Simulation summary

compound & symmetry & system & functional & result \\
\hline
epsilon-Fe₃Ge & - & Pb on the Ge site, Pb doping level: 25% & PBEsol+DMFT & maximum PM-phase persistent d-shell moment 1.506 Bohr magnetons; largest instantaneous d-shell moment m_inst 2.194 Bohr magnetons \\
Sn₂In₃RhSc₃ & No. 189 & - & PBEsol+DMFT & maximum PM-phase persistent d-shell moment 0.025 Bohr magnetons; largest instantaneous d-shell moment m_inst 1.158 Bohr magnetons; quasiparticle mass enhancement 1.010 \\
TiZr₃O₈ & No. 121 & neutral antisite Ti on the Zr sublattice (8-fold site), 24-atom host supercell & PBEsol+DMFT & maximum PM-phase persistent d-shell moment 0.017 Bohr magnetons; largest instantaneous d-shell moment m_inst 1.180 Bohr magnetons \\
1T-VS2 & P-3m1 & - & PBEsol+DMFT & maximum PM-phase persistent d-shell moment 0.449 Bohr magnetons; largest instantaneous d-shell moment m_inst 1.841 Bohr magnetons \\
Pd₃Rh (100) surface & No. 139 & 5.8 Å thick layer & PBEsol+DMFT & maximum PM-phase persistent d-shell moment 0.533 Bohr magnetons; largest instantaneous d-shell moment m_inst 1.356 Bohr magnetons; quasiparticle mass enhancement 1.438 \\
stannite-type copper cadmium tin selenide & - & Mn on the Cu site, Mn doping level: 25% & PBEsol+DMFT & maximum PM-phase persistent d-shell moment 4.784 Bohr magnetons; largest instantaneous d-shell moment m_inst 4.808 Bohr magnetons \\
RhCaGeSi₂ & No. 107 & neutral Ca vacancy, 25-atom host supercell & PBEsol+DMFT & maximum PM-phase persistent d-shell moment 0.046 Bohr magnetons; largest instantaneous d-shell moment m_inst 1.113 Bohr magnetons \\
Cr₃RhS₆ & No. 148 & - & PBEsol+DMFT & maximum PM-phase persistent d-shell moment 2.868 Bohr magnetons; largest instantaneous d-shell moment m_inst 3.147 Bohr magnetons \\
BaPdAs & - & (11-20) film, about 9 Å thick, with Ni for the outermost Pd & PBEsol+DMFT & maximum PM-phase persistent d-shell moment 0.614 Bohr magnetons; largest instantaneous d-shell moment m_inst 1.013 Bohr magnetons; quasiparticle mass enhancement 1.761 \\
AlFeCo₂ & No. 225 & In on the Fe site, 1/8 substitution & PBEsol+DMFT & maximum PM-phase persistent d-shell moment 2.590 Bohr magnetons; largest instantaneous d-shell moment m_inst 2.797 Bohr magnetons \\
AlPtMnTi & No. 216 & - & PBEsol+DMFT & maximum PM-phase persistent d-shell moment 0.138 Bohr magnetons; largest instantaneous d-shell moment m_inst 1.749 Bohr magnetons \\
CrTaP & No. 157 & neutral Cr vacancy, 27-atom host supercell & PBEsol+DMFT & maximum PM-phase persistent d-shell moment 0.408 Bohr magnetons; largest instantaneous d-shell moment m_inst 1.972 Bohr magnetons \\
Pt₃Fe₂ (100) surface & No. 43 & 4.6 Å thick layer & PBEsol+DMFT & maximum PM-phase persistent d-shell moment 2.942 Bohr magnetons; largest instantaneous d-shell moment m_inst 3.077 Bohr magnetons \\
Ti4C3O & Cmmm & neutral O vacancy, 32-atom cell & PBEsol+DMFT & maximum PM-phase persistent d-shell moment 0.070 Bohr magnetons; largest instantaneous d-shell moment m_inst 1.516 Bohr magnetons \\
MoLi₂NaF₆ & No. 148 & - & PBEsol+DMFT & maximum PM-phase persistent d-shell moment 2.878 Bohr magnetons; largest instantaneous d-shell moment m_inst 2.969 Bohr magnetons \\
Ti₄Zr₂HfN₇ & No. 160 & - & PBEsol+DMFT & maximum PM-phase persistent d-shell moment 0.124 Bohr magnetons; largest instantaneous d-shell moment m_inst 1.437 Bohr magnetons \\